Calculations on the (101) facet of Sr2Cu [No. 140] (d_slab = 5.1 Å) with r²SCAN+SOC yield a mean density of states in a window of roughly ±0.2 eV centred on E_F of 0.850 states/eV per atom.
Calculations on a neutral missing barium atom in LiBaSb [No. 194] (24 atoms/cell) with DFT (PBEsol) yield a net spin magnetisation per cell of 0.091 Bohr magnetons and a maximum atom-resolved spin moment of 0.012 Bohr magnetons.
With HSE12s, we obtain for the (001) facet of Pd4Ag5 [No. 139] (d_slab = 7.9 Å) (remark: doubtful: it includes the strain energy of another functional's geometry) a surface energy per unit area of 1.10 J m-2.
Calculations on a thin film exposing the (001) face of TiGa2 (about 12 Å thick, with indium in place of the outermost gallium) with HSE06 hybrid DFT yield a calculated band gap of 0.00 eV.
Calculations on Ba2SiSe2S3 [No. 8] with DFT (PBEsol) (remark: doubtful) yield a conduction-band effective mass of 0.59 mₑ.
Calculations on Sn substituting for Bi in AuBiOS [Cmme] (1 in 8) with r2SCAN meta-GGA yield an energy of substitution of 0.24 eV.
With mBEEF, we obtain for a neutral Sr interstitial in Sr5InGa5 [P-6m2] (33-atom cell) a mean density of states in a window of roughly ±0.4 eV centred on E_F of 0.457 states/eV per atom.
With DFT (PBEsol), we obtain for Zr3NbCu2 [No. 123] a lowest zone-centre optic mode frequency (negative when imaginary) of 79.28 cm-1.